Calculated properties

Formula  Space group  Functional  Result
ZnIrRh$_4$  Pmmm  r²SCAN  average Bader volume per Rh atom 14.2 Å3; average Bader volume per Ir atom 15.1 Å3; average Bader volume per Zn atom 10.7 Å3
AlGaAgZr  Pmmm  r²SCAN  average Bader volume per Zr atom 15.2 Å3; average Bader volume per Ag atom 20.8 Å3; average Bader volume per Ga atom 18.9 Å3; average Bader volume per Al atom 15.2 Å3
Cu$_3$KP$_3$O$_8$F$_6$  C2/c  r2SCAN+U  average Bader volume per K atom 20.9 Å3; average Bader volume per Cu atom 9.2 Å3; average Bader volume per P atom 2.8 Å3; average Bader volume per O atom 15.2 Å3; average Bader volume per F atom 15.6 Å3
Ga$_2$PdBa$_2$  C2/m  r²SCAN  average Bader volume per Ba atom 30.5 Å3; average Bader volume per Pd atom 27.0 Å3; average Bader volume per Ga atom 29.3 Å3
Zn$_5$Y$_2$Si  Cmcm  r²SCAN  average Bader volume per Y atom 16.0 Å3; average Bader volume per Zn atom 17.3 Å3; average Bader volume per Si atom 25.9 Å3
ZnSr$_8$Ba$_2$  C2/m  r²SCAN  average Bader volume per Ba atom 50.5 Å3; average Bader volume per Sr atom 52.6 Å3; average Bader volume per Zn atom 67.5 Å3
RhNiTiGe  I$\bar{4}$m2  r²SCAN  average Bader volume per Ti atom 9.2 Å3; average Bader volume per Ni atom 12.3 Å3; average Bader volume per Rh atom 17.2 Å3; average Bader volume per Ge atom 14.8 Å3
NpInCuSe$_3$  Cmcm  r2SCAN+rVV10  average Bader volume per Cu atom 14.1 Å3; average Bader volume per In atom 27.4 Å3; average Bader volume per Np atom 19.8 Å3; average Bader volume per Se atom 30.0 Å3
V$_6$MgO$_5$F$_{19}$  P1  r2SCAN+U+rVV10  average Bader volume per Mg atom 4.5 Å3; average Bader volume per V atom 6.5 Å3; average Bader volume per O atom 14.0 Å3; average Bader volume per F atom 13.6 Å3
Ca6VN5  P63/mcm  r²SCAN  average Bader volume per Ca atom 13.7 Å3; average Bader volume per V atom 20.5 Å3; average Bader volume per N atom 21.0 Å3
CsPb3Cl7  C2/m  r2SCAN+rVV10  average Bader volume per Cs atom 37.6 Å3; average Bader volume per Pb atom 23.9 Å3; average Bader volume per Cl atom 31.3 Å3
Zn$_3$Ti$_4$Zr$_2$C$_3$  C2/c  r²SCAN  average Bader volume per Zr atom 15.1 Å3; average Bader volume per Ti atom 9.8 Å3; average Bader volume per Zn atom 20.7 Å3; average Bader volume per C atom 13.2 Å3
PdBa$_3$  Pnma  r²SCAN  average Bader volume per Ba atom 46.0 Å3; average Bader volume per Pd atom 47.3 Å3
Zn$_4$AgPt$_3$Sr$_2$  P$\bar{4}$m2  r²SCAN  average Bader volume per Sr atom 18.3 Å3; average Bader volume per Pt atom 27.3 Å3; average Bader volume per Ag atom 20.8 Å3; average Bader volume per Zn atom 14.9 Å3
Lu3C2H  Immm  r²SCAN  average Bader volume per Lu atom 14.0 Å3; average Bader volume per C atom 18.3 Å3; average Bader volume per H atom 10.6 Å3
Al$_2$Fe$_2$YB  P4/mmm  r²SCAN  average Bader volume per Y atom 15.6 Å3; average Bader volume per Fe atom 17.1 Å3; average Bader volume per Al atom 13.6 Å3; average Bader volume per B atom 11.0 Å3